clean (110) facet of RuAl, ordered monolayer of the thiol C12H26S (R-SH → RS* + ½ H2, R = dodecyl), packing density 5.32 molecules/nm², 2 per supercell by rev-vdW-DF2 (remark: this kind of calculation missed its lab check; r2SCAN+rVV10's magnetism here may be an artefact) -> monolayer thickness (from the uncoated surface's top atom to the molecules', not counting H) 15.8 Å
bare tetragonal SrTiO3(001), SrO-ended, ordered monolayer of the carboxylic acid C11H5F17O2 (R-COOH → RCOO* + H*, R = 1H,1H,2H,2H-perfluorodecyl, H* on a surface anion), packing density 3.3 molecules/nm², 1 per supercell by rev-vdW-DF2 (remark: this kind of calculation missed its lab check) -> monolayer thickness (from the uncoated surface's top atom to the molecules', not counting H) 13.1 Å